low-density amorphous InGaZnO₄ (5.53 g/cm³), O atom (neighbours Ga at 1.82 Å (which has 4 O), Zn at 1.86 Å (4 O), Zn at 1.99 Å (3 O); 2.78 Å from the defect) at interstitial H (charge -1; as H on metal; nearest metals Zn at 1.7 Å, Zn at 1.7 Å, Ga at 3.3 Å, Zn at 3.5 Å and In at 3.7 Å) | r2SCAN ΔSCF (remark: not checked against measurements; a learned potential made the glass; usually not the lowest form at this charge; without the cell's charged background, about 0.2 eV higher per unit of positive charge) | ΔBE(O 1s) relative to the O mean in the defect-free film: -0.17 eV
MgO(100) (clean surface), O atom (bonded to H and O, and to Mg of the surface; donating an H bond to O; one of 2 alike) of intact adsorbed H2O2, coverage 0.71 × 10¹⁴ cm⁻² | HSE06 ΔSCF on r2SCAN+rVV10 geometries (remark: not checked against measurements; less sure, as electrons probably drifted into a level that the hole pulls down) | BE(O 1s) − BE(O 1s of O bonded to H and O in gaseous H₂O₂): -3.10 eV
Si(100)-(2×1), with one H on each dimer atom, O atom (in C2H4O2; bonded to H and C) of reacted acetic acid (inserted into a surface Si-Si bond), coverage 0.85 per nm² | HSE06 ΔSCF on r2SCAN+rVV10 geometries (remark: not checked against measurements; other products may be lower) | O 1s core-level shift (CLS) from the O with H and C as bonded neighbors in an isolated AcOH molecule: -2.58 eV
non-crystalline Ga-Zn oxide of metal composition Ga:Zn = 1:1, O atom (of a hydroxyl; neighbours Ga at 1.90 Å (which has 4 O), Zn at 2.14 Å (4 O), Zn at 2.33 Å (4 O); H at 0.989 Å; 0.99 Å from the defect) at interstitial H (charge +1; as a hydroxyl; nearest metals Ga at 2.4 Å, Ga at 2.6 Å, Zn at 2.6 Å, Zn at 2.6 Å and Zn at 2.6 Å) | r2SCAN ΔSCF (remark: a learned potential made the glass; includes a lasting rearrangement of the glass; without the cell's charged background, about 0.2 eV higher per unit of positive charge) | ΔBE(O 1s) relative to the O mean in the defect-free film: 1.15 eV
a-ZrO₂/a-Al₂O₃ stack, O atom (bonded to 3 Al at 1.85 to 1.99 Å; 3.4 Å from the defect's centre; 1.6 Å into the amorphous Al2O3 from the interface) at interstitial H (charge +1; 2.2 Å into the amorphous Al2O3 from the interface) in a stack | PBEsol ΔSCF on HSE06 geometries (remark: atoms' shifts narrowly missed their lab check; one small model of the interface; includes a wider rearrangement of the stack) | change in the same atom's O 1s binding energy on introducing the defect: 0.07 eV | O 1s chemical shift due to initial-state effects, relative to the same atom in the defect-free system: 0.12 eV | final-state (screening) contribution to the O 1s binding energy shift relative to the same atom in the defect-free structure: -0.05 eV
cubic CaF₂ (calcium difluoride) (Fm3̄m, no. 225), Hᵢ-O_F pair, charge 0, atom: O with 1 H at 0.97 Å, 4 Ca at 2.40 Å and 6 F at 2.69 to 2.82 Å, part of the defect | PBEsol ΔSCF on r2SCAN geometries (remark: such values missed their lab check) | O 1s core-level binding energy shift relative to substitutional O on the F site in charge state -1: 3.71 eV
amorphous HfO2 with 6.7 OH per nm², O atom (bonded to C, and to 2 Hf of the surface) of intact adsorbed acetone, coverage 0.84 per nm² | HSE06 ΔSCF on r2SCAN+rVV10 geometries (remark: not checked against measurements; one small patch, and a learned potential made the glass; a bond of the surface opens) | core-level O 1s binding-energy shift (relative to O bonded to C in gaseous acetone): -1.99 eV
Al₂O₃/SiO₂ (IL)/Si(001), O atom (bonded to 2 Si at 1.59 to 1.61 Å with an angle of 148°; 1.6 Å into the amorphous SiO2 from the Si/SiO2 interface at the channel's lower face) in a stack | HSE06 ΔSCF (remark: atoms' shifts narrowly missed their lab check; one small model of the interface) | O 1s XPS chemical shift referenced to the mean line in the interior of the amorphous SiO₂ above the channel: -0.54 eV
Al₂O₃ layer on the (0001) surface of Al₀.₂₅Ga₀.₇₅N, O atom (bonded to 3 Al at 1.82 to 1.91 Å; 5.2 Å from the defect's centre; 1.4 Å into the amorphous Al2O3 from the interface at the N face (000-1) of Al0.25Ga0.75N) at an O vacancy (charge +2; 2.9 Å into the amorphous Al2O3 from the interface at the N face (000-1) of Al0.25Ga0.75N) in a stack | r2SCAN ΔSCF on HSE06 geometries (remark: atoms' shifts narrowly missed their lab check; one small model of the interface; the glass has partly ordered; includes a wider rearrangement of the stack; atoms move off their sites) | core-level shift (CLS) of O 1s from its mean binding energy inside the pristine (defect-free) amorphous Al₂O₃: 1.56 eV
non-crystalline In-Zn oxide of metal composition In:Zn = 1:3, O atom (of a hydroxyl; neighbours Zn at 1.94 Å (which has 4 O), Zn at 2.07 Å (4 O), In at 2.38 Å (6 O); H at 0.973 Å; 0.97 Å from the defect) at interstitial H (charge -1; as a hydroxyl; nearest metals In at 2.4 Å, Zn at 2.5 Å, Zn at 2.6 Å, Zn at 2.8 Å and Zn at 2.9 Å) | HSE06 ΔSCF on r2SCAN geometries (remark: a learned potential made the glass; it may ionize in a larger cell; metals trap two of the electrons, and in HSE06 such forms are almost never as stable as charge +1; includes a lasting rearrangement of the glass; without the cell's charged background, about 0.2 eV higher per unit of positive charge) | ΔBE(O 1s) relative to the O mean in the defect-free film: 1.30 eV
orthorhombic Hf₀.₅Zr₀.₅O₂(100) film on an amorphous Al₂O₃ substrate, O atom (bonded to 2 Hf at 2.08 to 2.22 Å and 2 Zr at 2.10 to 2.44 Å; 2.8 Å into the orthorhombic Hf0.5Zr0.5O2 from the interface) in a stack | r2SCAN ΔSCF on HSE06 geometries (remark: atoms' shifts narrowly missed their lab check; one small model of the interface; the alloy is an ordered stand-in) | O 1s binding energy shift with respect to the average peak position within the orthorhombic Hf₀.₅Zr₀.₅O₂: 0.03 eV
a-Al₂O₃/a-Si₃N₄ stack, O atom (bonded to 1 Si at 1.67 Å and 2 Al at 1.80 to 2.25 Å; 0.4 Å into the amorphous Al2O3 from the interface) in a stack | r2SCAN ΔSCF on HSE06 geometries (remark: atoms' shifts narrowly missed their lab check; one small model of the interface) | O 1s XPS peak shift towards higher binding energy from the average position inside the amorphous Al₂O₃: -0.54 eV
TiN(111) with a complete O monolayer at the would-be N positions and 1/3 ML of H bound to O, O atom (bonded to 2 O, and to Ti of the surface) of intact adsorbed O3, coverage 1.08 × 10¹⁴ cm⁻² | r2SCAN ΔSCF on r2SCAN+rVV10 geometries (remark: not checked against measurements; an idealized termination; at best metastable, as a reacted form is lower; a bond of the surface opens) | core-level O 1s binding-energy shift (relative to O bonded to 2 O in gaseous O3, after adding the adsorbate-free surface's work function): -9.75 eV | initial-state part of the O 1s shift (relative to O bonded to 2 O in gaseous O3, after adding the adsorbate-free surface's work function): -4.66 eV | final-state (screening) part of the O 1s shift (relative to O bonded to 2 O in gaseous O3, after adding the adsorbate-free surface's work function): -5.09 eV
amorphous Al2O3 on amorphous InGaZnO4, O atom (bonded to 3 Al at 1.78 to 1.84 Å; 2.4 Å from the defect's centre; 5.3 Å into the amorphous Al2O3 from the interface) at an O vacancy (charge 0; 5.1 Å into the amorphous Al2O3 from the interface) in a stack | r2SCAN ΔSCF on HSE06 geometries (remark: atoms' shifts narrowly missed their lab check; one small model of the interface) | change in the same atom's O 1s binding energy on introducing the defect: -0.01 eV
amorphous In-Ga-Zn oxide (In:Ga:Zn = 1:3:6), O atom (neighbours Ga at 1.83 Å (which has 4 O), Zn at 2.05 Å (5 O), Zn at 2.06 Å (4 O), In at 2.20 Å (6 O); 3.7 Å from the defect) at an O vacancy holding one H (charge +1; as H on metal; the missing O was bonded to 2 In, 1 Ga and 1 Zn; nearest metals In at 1.8 Å, Zn at 2.2 Å, Ga at 2.2 Å, In at 2.5 Å and Zn at 3.4 Å) | r2SCAN ΔSCF (remark: not checked against measurements; a learned potential made the glass; includes a lasting rearrangement of the glass; without the cell's charged background, about 0.2 eV higher per unit of positive charge) | ΔBE(O 1s) relative to the O mean in the defect-free film: 0.14 eV
adsorbate-free W (110) facet, O atom (bonded to 3 W of the surface) of reacted N2O (split into N2 (on W) and O (on W)), coverage 0.88 × 10¹⁴ cm⁻² | r2SCAN ΔSCF on r2SCAN+rVV10 geometries (remark: not checked against measurements; other products may be lower) | chemical shift of the oxygen 1s binding energy relative to oxygen bonded to nitrogen in N₂O vapour, corrected by adding the work function of the adsorbate-free surface: -6.36 eV | O 1s binding-energy shift excluding final-state relaxation, relative to O bound to N in gaseous N₂O and aligned to the vacuum level by adding the adsorbate-free work function: -1.30 eV | final-state component ΔE_final of the O 1s shift from O bonded to N in N₂O gas, after addition of the work function of the surface without adsorbate: -5.06 eV
TiN(111)/o-Hf₀.₅Zr₀.₅O₂/TiN(111) capacitor with 5.6 excess O atoms/nm², O atom (bonded to 1 Al at 2.14 Å, 2 Ti at 2.19 to 2.42 Å and 2 Hf at 2.20 to 2.32 Å; bonded to the added Al; 1.4 Å outside the electrode's outer plane that the polarization points towards) at Al on Ti's site (in the electrode's outer plane that the polarization points towards) in a stack | PBEsol ΔSCF on r2SCAN geometries (remark: atoms' shifts narrowly missed their lab check; one small model of the interface; the oxide has a head-to-head domain wall; the shift's zero is unsure by a few tenths of an eV) | core-level O 1s binding-energy shift (relative to the mean line 3 to 5.5 Å from the metal in the orthorhombic Hf0.5Zr0.5O2 without the defect): 0.10 eV | initial-state part of the O 1s shift (relative to the mean line 3 to 5.5 Å from the metal in the orthorhombic Hf0.5Zr0.5O2 without the defect): 0.50 eV | final-state (screening) part of the O 1s shift (relative to the mean line 3 to 5.5 Å from the metal in the orthorhombic Hf0.5Zr0.5O2 without the defect): -0.40 eV
a-HfO₂/a-InGa₃Zn₂O₈ stack, O atom (bonded to 2 Ga at 1.81 to 1.88 Å and 1 Zn at 1.93 Å; 3.2 Å from the defect's centre; 5.6 Å into the amorphous InGa3Zn2O8 from the interface) at an O vacancy with added N (charge -1; 6.2 Å into the amorphous InGa3Zn2O8 from the interface) in a stack | PBEsol ΔSCF on HSE06 geometries (remark: atoms' shifts narrowly missed their lab check; one small model of the interface; includes a wider rearrangement of the stack) | core-level shift (CLS) of O 1s from its mean binding energy inside the pristine (defect-free) amorphous InGa₃Zn₂O₈: -0.32 eV | initial-state term of the O 1s XPS chemical shift, measured from the mean peak position within the amorphous InGa₃Zn₂O₈ layer of the model without the defect: -0.49 eV | final-state term in ΔEB(O 1s), taking the interior mean of the defect-free amorphous InGa₃Zn₂O₈ as zero: 0.17 eV
HfO₂/SiO₂ on (001) Si₀.₇₅Ge₀.₂₅ coherently strained to silicon, O atom (bonded to 2 Si at 1.67 to 1.69 Å and 1 Hf at 2.49 Å; 0.6 Å into the amorphous SiO2 from the SiO2/HfO2 interface nearest the channel's lower face) in a stack | r2SCAN ΔSCF on HSE06 geometries (remark: atoms' shifts narrowly missed their lab check; one small model of the interface; the alloy is an ordered stand-in) | O 1s XPS chemical shift referenced to the mean line in the interior of the amorphous SiO₂ above the channel: 0.52 eV
non-crystalline In-Ga oxide of metal composition In:Ga = 1:5, O atom (neighbours Ga at 1.85 Å (which has 5 O), In at 2.04 Å (6 O), In at 2.24 Å (6 O)), quenched structure 2, no defects | LAK ΔSCF on r2SCAN geometries (remark: not checked against measurements; a learned potential made the glass) | ΔBE(O 1s) relative to the O mean in the defect-free film: -0.87 eV
SiO₂ on Si₀.₇₅Ge₀.₂₅(110) pseudomorphic to Si, O atom (bonded to 2 Si at 1.63 to 1.67 Å with an angle of 127°; 3.2 Å from the defect's centre; 0.9 Å into the amorphous SiO2 from the interface) at a Si dangling bond (backed by two Si and one Ge) (charge 0; spin moment 1 μB; 0.9 Å into the Si0.75Ge0.25 from the interface) in a stack | PBEsol ΔSCF on HSE06 geometries (remark: atoms' shifts narrowly missed their lab check; one small model of the interface; the mean of any spin-split line) | change in the same atom's O 1s binding energy on introducing the defect: -0.03 eV
a-HfO₂/a-SiO₂ stack, O atom (bonded to 1 Si at 1.63 Å and 1 Ti at 1.78 Å with an angle of 170°; bonded to the added Ti; 0.6 Å into the amorphous SiO2 from the interface) at Ti on Hf's site (charge 0; 0.4 Å into the amorphous HfO2 from the interface) in a stack | r2SCAN ΔSCF on HSE06 geometries (remark: atoms' shifts narrowly missed their lab check; one small model of the interface) | change in the same atom's O 1s binding energy on introducing the defect: -0.29 eV
α-Al2O3 (R-3c), C on Al's site next to C on O's site, charge +3, atom: O with 1 C at 1.38 Å and 2 Al at 1.91 to 2.12 Å, 1.4 Å from the defect | PBEsol ΔSCF on r2SCAN geometries (remark: such values missed their lab check) | O 1s core-electron binding energy shift (ΔCEBE) relative to the pristine lattice: 2.58 eV
bixbyite diindium trioxide, Va_O-Si_In pair, charge +3, on the In site with 6 O at 2.13 to 2.23 Å, atom: O with 1 Si at 1.66 Å and 3 In at 2.38 to 2.43 Å, 1.7 Å from the defect | r2SCAN ΔSCF (remark: such values missed their lab check) | O 1s core-electron binding energy shift (ΔCEBE) relative to the pristine lattice: 1.72 eV | initial-state O 1s binding-energy shift with respect to the pristine crystal: 1.26 eV | final-state relaxation contribution to the O 1s BE shift from the perfect-lattice value: 0.46 eV